| Formula | Space group | Case | experiment | Theory | Remark | Result |
|---|---|---|---|---|---|---|
| Ti$_{3}$Zn | Pm$\bar{3}$m | lattice fixed to that of Ti$_{3}$Au | - | PBE | - | Poisson's ratio from the Hill-averaged bulk and shear moduli 0.284; longitudinal sound velocity v$_{l}$ (polycrystalline) 5.565 km/s; polycrystalline transverse sound velocity 3.056 km/s; θ$_{D}$ from the mean sound velocity 395.5 K |
| C$_{2}$NbV | Fd$\bar{3}$m | - | - | PBE | - | formation enthalpy -0.52 eV per atom |
| FeNa$_{2}$O$_{8}$Se$_{2}$ | C2/c | - | - | r2SCAN | - | largest local spin magnetic moment μ$_{spin}$ 3.680 μB |
| In5AlP4As2 | Cm | - | - | PBEsol | - | calculated band gap 0.60 eV |
| O$_{8}$TiV$_{3}$ | P2/m | under biaxial strain of -0.5% in the (001) plane | - | r2SCAN | - | a-axis lattice constant 4.537 angstrom; b-axis length 2.854 angstrom; c lattice constant 9.200 angstrom; ρ$_{calc}$ 4.581 g/cm3; average distance from each atom to its closest neighbor 1.904 angstrom; shortest O–neighbor distance in the first coordination shell 1.880 angstrom |
| Co$_{2}$CrO$_{10}$Sr$_{5}$ | Cm | - | - | PBE+U | - | largest local spin magnetic moment μ$_{spin}$ 2.900 μB |
| Bi4S3Te3 | - | sheet | - | HSE06 | - | calculated band gap 1.55 eV |
| LaTiFe4Si4 | C2/m | - | - | PET-OMat-S (machine-learned potential) | - | volume 14.6 Å^3/atom |
| W3S4Se2 | - | sheet, -1.5% uniaxial strain along a shortest lattice vector | - | PBE | - | calculated min. direct gap 2.001 eV |
| N$_{3}$TaW$_{2}$ | R32 | lattice fixed to that of TaNb$_{2}$N$_{3}$ | - | PBEsol | - | D(E) averaged from about 0.2 eV below to about 0.2 eV above E$_{F}$ 0.472 states/eV per atom |
| strontium titanate | R3m | - | SrTiO3 (cubic, Pm-3m): formation enthalpy -1670.7 kJ/mol, or -3.4631 eV/atom (298 K) | PBEsol | - | formation enthalpy -3.28 eV per atom |
| BrClN$_{2}$Th$_{2}$ | P2$_{1}$/m | under biaxial strain of -3% in the (001) plane | - | PBEsol | doubtful | orientationally averaged effective hole mass (harmonic average) 1.182 m_0 |
| L21 Co$_{2}$SnTa | - | - | - | PBEsol | - | ρ$_{calc}$ 12.35 g/cm3; average distance from each atom to its closest neighbor 2.632 angstrom; a-axis lattice constant 6.078 angstrom; mean bond length between the Ta site and its 8 nearest neighbours 2.632 angstrom |
| Al$_{4}$NiPt$_{3}$ | R3 | - | - | r2SCAN | - | formation enthalpy -0.99 eV per atom |
| PZT 50/50 | Pmm2 | under biaxial strain of +1% in the (001) plane | - | SCAN | - | calculated min. direct gap 2.756 eV |
| antimony telluride | R$\bar{3}$m | under biaxial strain of +2% in the (0001) plane | - | PET-MAD-S 1.6+D3(BJ) (machine-learned potential) | - | wavenumber of the lowest-lying optical phonon at the Brillouin zone centre (negative if imaginary) 50.28 1/cm |